compound  symmetry  system  theory  remark  result
rhombohedral KBe2BO3F2  R32  As incorporated on the O sublattice, 1 out of 12  PBEsol  -  total spin moment per cell 1 μB; maximum local spin moment 0.182 μB
orthorhombic YInSc4N6  Cmmm  -  LDA  doubtful: the gap is so narrow that the bands may be inverted  m_h* (harmonic average over directions) 0.363 m₀
Zn4CdHgS6  Pm  -  PBEsol  -  electron effective mass m* 0.13 m₀
(010) orthorhombic ScNbSi2 surface  Pmc21  thickness t = 10.4 Å  PBE  -  computed bandgap 0.00 eV
orthorhombic Sc7AlN8  Cmmm  Mn incorporated on the Sc sublattice (site 3 of 3), 1 out of 14  PBE  doubtful: the moment doesn't fit the electron count, so bands are partly filled on this k-mesh  total spin moment per cell 3.111 μB; maximum local spin moment 3.214 μB
monoclinic Pt2LiAg3H4  C2  -  PBEsol  doubtful: the cell and its end members may not have kept one structure  mixing enthalpy with respect to Immm PtAg2H2 and Immm PtLi2H2 0.956 meV per atom
(100) tetragonal MgHg2Te3 surface  I-4m2  thickness t = 6.9 Å  PBEsol  -  specific surface energy 0.26 J/m²
(010) monoclinic RbAuI3 surface  C2/m  thickness t = 11.8 Å  MACE-MPA-0 (machine-learned potential)  -  specific surface energy 0.07 J/m²
(110) orthorhombic Li4C2PN3 surface  Amm2  thickness t = 6.0 Å  PBEsol  -  average nearest-neighbor distance ⟨d_NN⟩ 1.586 Å; film thickness t from the outermost nuclear positions 5.373 Å; shortest interatomic contact 1.218 Å
(001) monoclinic GeSiO4 surface  P21/c  thickness t = 9.4 Å  PBE  -  computed bandgap 2.64 eV
orthorhombic La4N2Se3  Pnnm  -  PBEsol  doubtful: it includes the strain energy of another functional's geometry  ΔE_f -1.87 eV per atom
MgTe  -  (001) slab, ≈12-Å-thick layer  r2SCAN+SOC  -  valence band maximum below the vacuum level 5.09 eV